Within r²SCAN, Tl2HgInO4 (#123) is found to have a mass density of 10.70 g cm⁻³, an energy above the convex hull of competing phases of 449 meV/atom, an E_coh per atom of 2.87 eV/atom and a N(EF) of 0.33 per eV per atom.

Within r²SCAN, Mg2HgCdS4 (#25) is found to have a mass density of 4.23 g cm⁻³, an energy above the convex hull of competing phases of 26 meV/atom and an E_coh per atom of 3.16 eV/atom.

Ba3RuH6O (#127) was studied in r²SCAN, where its mass density equals 5.55 g cm⁻³ and its E_coh per atom equals 3.68 eV/atom.

Y3Pd8Sb4 (#225) was studied in r²SCAN, where its mass density equals 9.29 g cm⁻³, its energy above the convex hull of competing phases equals 19 meV/atom, its E_coh per atom equals 4.58 eV/atom and its N(EF) equals 0.59 per eV per atom.

SrAc2O4 (I-42d) was studied in r²SCAN, where its mass density equals 8.61 g cm⁻³, its energy above the convex hull of competing phases equals 75 meV/atom and its E_coh per atom equals 6.23 eV/atom.

AlW2O6 (#136) was studied in r²SCAN, where its mass density equals 8.82 g cm⁻³, its energy above the convex hull of competing phases equals 23 meV/atom and its E_coh per atom equals 6.55 eV/atom.

Within r²SCAN, Ti4CN2 (#65) is found to have a mass density of 5.02 g cm⁻³, an energy above the convex hull of competing phases of 0 meV/atom, an E_coh per atom of 6.64 eV/atom and a N(EF) of 0.32 per eV per atom.

Gd7ScMo6O30 (#148) was studied in r2SCAN+U, where its mass density equals 6.79 g cm⁻³ and its energy above the convex hull of competing phases equals 37 meV/atom.

Ga3P2Se (#164) was studied in r2SCAN+rVV10, where its mass density equals 4.46 g cm⁻³, its energy above the convex hull of competing phases equals 42 meV/atom and its E_coh per atom equals 3.67 eV/atom.

Within r2SCAN+rVV10, CaPbCu2SnTe4 (#22) is found to have a mass density of 6.34 g cm⁻³, an energy above the convex hull of competing phases of 53 meV/atom and an E_coh per atom of 3.56 eV/atom.

type-VII clathrate SrB3C3 was studied in r²SCAN, where its mass density equals 4.48 g cm⁻³, its energy above the convex hull of competing phases equals 391 meV/atom, its E_coh per atom equals 6.14 eV/atom and its N(EF) equals 0.13 per eV per atom.

Within r²SCAN, RbPbTiTaS6 (#11) is found to have a mass density of 5.03 g cm⁻³, an energy above the convex hull of competing phases of 19 meV/atom and an E_coh per atom of 4.63 eV/atom.